First-principles data

a shorted capacitor of wurtzite Ga0.67Sc0.33N (0001) between Pt(111) electrodes (8 cation planes thick, ordered alloy with zigzag chains of the rarer cation, fcc Pt strained to fit the film, abrupt single-domain model, at the interface that the polarization points toward) was studied in r2SCAN+rVV10 (remark: not checked against measurements), where its areal density of Ga(film)–Pt(electrode) contacts equals 10.6 per nm², its d_min(Ga_film–Pt_electrode) equals 2.49 angstrom, its mean interfacial bond length between film Ga and electrode Pt equals 2.69 angstrom, its areal density of Sc(film)–Pt(electrode) contacts equals 10.6 per nm², its d_min(Sc_film–Pt_electrode) equals 2.74 angstrom and its mean interfacial bond length between film Sc and electrode Pt equals 2.94 angstrom.